Computed values

| Crystal | Space group | Case | lab value | Theory | Remark | Average electron effective mass [m_e] |
|---|---|---|---|---|---|---|
| NaZnP | P6̄m2, no. 187 | - | - | DFT (PBEsol) | - | 0.40 |
| chalcopyrite silver gallium selenide | I4̄2d, no. 122 | - | - | DFT (PBEsol) | doubtful: the gap is so narrow that the bands may be inverted | 0.04 |
| Ca₂CoO₃Br | P4/nmm, no. 129 | - | - | HSE06+D3(BJ) | - | 0.59 |
| Ti2Au2AlIn | P-4m2 | - | - | MS1 | doubtful | 0.65 |
| ScSb₃Se₄Te₂ | - | free-standing 2D crystal | - | DFT-LDA | - | 0.18 |
| BeCuGaSe3 | Cc | +0.5% biaxial strain in the (001) plane | - | DFT (r2SCAN) | - | 0.16 |
| AlH₃ (aluminum hydride) | R3̄c, no. 167 | under 10 GPa pressure | - | vdW-DF-C09 | - | 0.35 |
| InAlO₃ | R3c, no. 161 | - | - | DFT (r2SCAN) | - | 0.31 |
| carbon dioxide-III | - | under 4 GPa pressure | - | r²SCAN+D3(BJ) | - | 1.24 |
| Si₂C₃ | C2/m, no. 12 | ε_[100] = +2%, uniaxial | - | DFT (r2SCAN) | - | 0.57 |
| Mg₃Ga₂O₆ | R3m, no. 160 | - | - | r²SCAN+rVV10 | - | 0.31 |
| C₆H₁₄P₄O₄Te₂ | P1̄, no. 2 | - | - | DFT-LDA | - | 0.90 |
| Rb2AsSiH | P21/m | - | - | TPSS | - | 0.24 |
| orthorhombic magnesium silicon nitride | Pna2₁, no. 33 | +1.6% strain along the [001] axis, no transverse cell relaxation | - | hybrid DFT (HSE06) | - | 0.36 |
| PbSrBiSbO₆ | F4̄3m, no. 216 | - | - | DFT (PBEsol) | - | 0.32 |
| AlGaO₃ | C2/c, no. 15 | biaxially strained by +1.6% in the (001) plane, cell otherwise fixed | - | DFT (r2SCAN) | - | 0.34 |
| BaTiO₃ (barium titanate) | Amm2, no. 38 | shear strain of +5.4% between the [001] and [010] directions | unstrained BaTiO3 (phase not stated): electron mass = 10 m_e (smallest effective mass, slightly oxygen-deficient) | PBEsol+D3(BJ)-ATM | doubtful | 0.58 |
| AlPO₄ (aluminum phosphate) | P6₂22, no. 180 | - | - | WC | - | 0.55 |
| CClN | I4mm | at 1.5 GPa | - | BLYP+D3 | - | 1.20 |
| In3GaAl3P7 | R3m | +1% biaxial strain in the (0001) plane | - | DFT (PBEsol) | - | 0.14 |
| GeIBr₂ | C2/m, no. 12 | - | - | r²SCAN+D3(BJ) | - | 1.20 |
| PbGeAs2O8 | C2/m | - | - | DFT (PBEsol) | - | 0.50 |
| PbMg₂Se₂Te | Immm, no. 71 | - | - | DFT (r2SCAN) | - | 0.32 |
| ZrSn₂SSe₅ | P3m1, no. 156 | - | - | BEEF-vdW | - | 0.46 |